Calculations on RhCo2Pt in I-4m2, no. 119 with PBEsol+DMFT yield a largest lasting moment of a d shell in the paramagnet of 1.123 μB, a largest instantaneous moment of a d shell of 1.763 μB and a mass enhancement of the quasiparticles of 2.506. With HSE06 hybrid DFT, we obtain for Li6Ba4TaNbN8 in C2, no. 5 a volume of 15.3 Å³ per atom. With r2SCAN meta-GGA, we obtain for Mg3Zn2Cd4Se9 in Cm, no. 8 a calculated band gap of 1.69 eV. With r2SCAN meta-GGA, we obtain for a (001)-oriented surface of wolframite-type nickel(II) molybdate in P2/c, no. 13 (9.7 Å thick film) (remark: not the ground state) a largest spin moment on one atom of 1.632 μB. With HSE06 hybrid DFT, we obtain for a (111)-oriented surface of Mg3Ga in Pm-3m, no. 221 (7.5 Å thick film) (remark: doubtful: it includes the strain energy of another functional's geometry) a surface energy of 0.59 J/m². With HSE06 hybrid DFT, we obtain for the (110) surface of Mg2Sc3Ni2 in Cmmm (7.2 Å film) a density of states within about 0.2 eV of the Fermi level of 0.705 states/eV per atom, a spin polarisation near the Fermi level of 2.73 % and a largest spin moment on one atom of 0.497 μB. Calculations on MgLaInSiO6 in I-4, no. 82 with r2SCAN meta-GGA (remark: doubtful: the cell and its end members may not have kept one structure) yield an energy of mixing from MgLa2SiO6 and MgIn2SiO6 in the I4/m structure of 12.38 meV/atom. Calculations on YSc2Pd4Zn in R-3m with HSE06 hybrid DFT yield a density of states within about 0.4 eV of the Fermi level of 0.498 states/eV per atom. With r2SCAN+rVV10, we obtain for a neutral Al-on-Si antisite in Co2Al3Si in Fd-3m (24-atom cell) a density of states within about 0.4 eV of the Fermi level of 0.271 states/eV per atom. Calculations on Ba2CrNbO6 in Fm-3m, no. 225 with r2SCAN meta-GGA (remark: not the ground state) yield a largest spin moment on one atom of 2.536 μB. With DFT (PBEsol), we obtain for an In_Al center in ReAl12 in Im-3, no. 204 (4.17% In-doped) a density of states within about 0.4 eV of the Fermi level of 0.275 states/eV per atom. Calculations on a (11-20)-oriented surface of CoAgCu2 in R3m, no. 160 (7.8 Å thick film) with DFT (PBEsol) yield a work function of 4.42 eV. Calculations on a Sb_Sn center in GeSi3C3Sn in Pm, no. 6 (substituted fraction x = 1/4) with vdW-DF-C09 yield a density of states within about 0.4 eV of the Fermi level of 0.103 states/eV per atom. With r2SCAN+rVV10, we obtain for Cu substituting for Zn (next to 3 Hf, 8 Ni and 3 Zn) in HfNi3Zn2 in P-3m1 (1 in 12) a substitution energy of 0.46 eV. Calculations on Ni2Ru2Co4Si3Ge in Pm, no. 6 with r2SCAN meta-GGA yield a density of states within about 0.4 eV of the Fermi level of 0.599 states/eV per atom, a spin polarisation near the Fermi level of -23.93 %, a largest spin moment on one atom of 1.397 μB and an energy of mixing from Ru4Co4Si3Ge and Ni4Co4Si3Ge in the Pm structure of -20.29 meV/atom. Calculations on La8Si5As in I-4, no. 82 with HISS yield a density of states within about 0.4 eV of the Fermi level of 0.533 states/eV per atom.